r2SCAN meta-GGA gives W on the Si site in 4H-CSi (at the k site of Si, total magnetic moment 0 μ_B for q = +2 and 1 μ_B for q = +1) (remark: such barriers missed their lab check, and real ones can be far lower) a ΔE<sub>b</sub> for e⁻ capture (Marcus), initial charge state +2 of 1.95 eV, a classical h⁺ capture barrier (CCD curve crossing, q<sub>initial</sub> = +1) of 0.16 eV and a Marcus barrier for hole capture in charge state +1 of 0.17 eV.

DD-r²SCAN gives Mn on Ga's site in wurtzite GaN (P63mc) (net spin 3 μB at charge +1 and 4 μB at charge 0) (remark: such barriers missed their lab check, and real ones can be far lower) a ΔE<sub>b</sub> for e⁻ capture (Marcus), initial charge state +1 of 1.59 eV and a Marcus barrier for hole capture in charge state 0 of 0.06 eV.

HISS predicts that Ni on Hf's site in monoclinic HfO2 (P21/c) (net spin 2 μB at charge 0 and 1 μB at charge -1) (remark: the spin is unsure; a lower electronic state was found; such barriers missed their lab check, and real ones can be far lower) has a ΔE<sub>b</sub> for e⁻ capture (Marcus), initial charge state 0 of 2.12 eV.

r2SCAN meta-GGA gives P on the O site in low quartz (O<sub>2</sub>Si) (total magnetization (μB): 1 for q = +4, 0 for q = +3, metastable minimum for q = +4) (remark: it has rearranged away from the named sites; one charge is never the lowest (negative U); an unsure charge correction; one vibration describes it poorly; one charge would lose its carrier to a band; from an extrapolated curve; such barriers missed their lab check, and real ones can be far lower) a ΔE<sub>b</sub> for e⁻ capture (Marcus), initial charge state +4 of 2.04 eV and a Marcus barrier for hole capture in charge state +3 of 0.73 eV.

DD-r²SCAN gives interstitial W in diamond cubic Si (Fd-3m) (net spin 1 μB at charge +1 and 0 μB at charge 0) (remark: such barriers missed their lab check, and real ones can be far lower) a ΔE<sub>b</sub> for e⁻ capture (Marcus), initial charge state +1 of 1.57 eV and a Marcus barrier for hole capture in charge state 0 of 0.18 eV.

r2SCAN meta-GGA predicts that a vacancy of In in bixbyite In2O3 (Ia-3) (on the In site with 6 O neighbours at a mean 2.19 Å, net spin 0 μB at charge -1 and 1 μB at charge -2, in a metastable form at charge -1) (remark: one charge is never the lowest (negative U); a lower electronic state was found; less sure for a partly filled level; the host also self-traps holes; such barriers missed their lab check, and real ones can be far lower) has a Marcus barrier for hole capture in charge state -2 of 0.01 eV.

HISS gives P on O's site in alpha-Al2O3 (R-3c) (net spin 1 μB at charge +2 and 0 μB at charge +1, in a metastable form at charge +1) (remark: one charge is never the lowest (negative U); such barriers missed their lab check, and real ones can be far lower) a Marcus barrier for hole capture in charge state +1 of 0.51 eV.

HISS gives Ir on the In site in zinc-blende InP (M<sub>tot</sub> = 1 μ_B at q = +1, M<sub>tot</sub> = 2 μ_B at q = 0) (remark: the spin is unsure; such barriers missed their lab check, and real ones can be far lower) a ΔE<sub>b</sub> for e⁻ capture (Marcus), initial charge state +1 of 0.70 eV and a Marcus barrier for hole capture in charge state 0 of 0.34 eV.

HISS predicts that a B interstitial in zinc-blende Si<sub>0.5</sub>Ge<sub>0.5</sub> (ordered alloy, total magnetic moment 0 μB for q = +1 and 1 μB for q = 0, metastable configuration for q = 0) (remark: one charge is never the lowest (negative U); other motions may carry the capture; one vibration describes it poorly; from an extrapolated curve; such barriers missed their lab check, and real ones can be far lower) has a Marcus barrier for hole capture in charge state 0 of 0.01 eV.

HSE06 hybrid DFT gives interstitial C in beta-Si3N4 (P63/m) (net spin 2 μB at charge 0 and 1 μB at charge -1) (remark: such barriers missed their lab check, and real ones can be far lower) a Marcus barrier for hole capture in charge state -1 of 0.17 eV.

HSE06 hybrid DFT predicts that N on O's site in InGaZnO4 (P2/m) (with its cations ordered, on the O site with 3 In + 1 Zn neighbours at a mean 2.12 Å, net spin 0 μB at charge +5 and 1 μB at charge +4) (remark: it has rearranged away from the named sites; an unsure charge correction; such barriers missed their lab check, and real ones can be far lower) has a ΔE<sub>b</sub> for e⁻ capture (Marcus), initial charge state +5 of 0.28 eV, a classical h⁺ capture barrier (CCD curve crossing, q<sub>initial</sub> = +4) of 0.29 eV and a Marcus barrier for hole capture in charge state +4 of 0.28 eV.

HSE06 hybrid DFT gives Au on the Ga site in zinc-blende GaP (M<sub>tot</sub> = 1 μ_B at q = -1, M<sub>tot</sub> = 0 μ_B at q = -2) (remark: such barriers missed their lab check, and real ones can be far lower) a ΔE<sub>b</sub> for e⁻ capture (Marcus), initial charge state -1 of 2.02 eV and a Marcus barrier for hole capture in charge state -2 of 1.27 eV.

HSE06 hybrid DFT gives a vacancy of Zr in monoclinic ZrO2 (P21/c) (net spin 0 μB at charge -2 and 1 μB at charge -3, in a metastable form at charge -3) (remark: one charge is never the lowest (negative U); the carrier changes its orbital on the way; one vibration describes it poorly; from an extrapolated curve; such barriers missed their lab check, and real ones can be far lower) a ΔE<sub>b</sub> for e⁻ capture (Marcus), initial charge state -2 of 0.05 eV.

r2SCAN meta-GGA gives a Ga vacancy in ZB AsGa (M<sub>tot</sub> = 1 μ_B at q = -2, M<sub>tot</sub> = 0 μ_B at q = -3) (remark: from an extrapolated curve; such barriers missed their lab check, and real ones can be far lower) a ΔE<sub>b</sub> for e⁻ capture (Marcus), initial charge state -2 of 0.16 eV, a classical h⁺ capture barrier (CCD curve crossing, q<sub>initial</sub> = -3) of 0.81 eV and a Marcus barrier for hole capture in charge state -3 of 0.44 eV.

HISS gives a Hf vacancy in tetragonal HfO<sub>4</sub>Si (I4<sub>1</sub>/amd, No. 141) (M<sub>tot</sub> = 1 μ_B at q = -1, M<sub>tot</sub> = 0 μ_B at q = -2) (remark: one charge is never the lowest (negative U); such barriers missed their lab check, and real ones can be far lower) a Marcus barrier for hole capture in charge state -2 of 0.05 eV.

HSE06 hybrid DFT gives Mn on the La site in hexagonal La<sub>2</sub>O<sub>3</sub> (M<sub>tot</sub> = 4 μ_B at q = 0, M<sub>tot</sub> = 5 μ_B at q = -1) (remark: a lower electronic state was found; the carrier changes its orbital on the way; one vibration describes it poorly; the host also self-traps holes; such barriers missed their lab check, and real ones can be far lower) a Marcus barrier for hole capture in charge state -1 of 0.00 eV.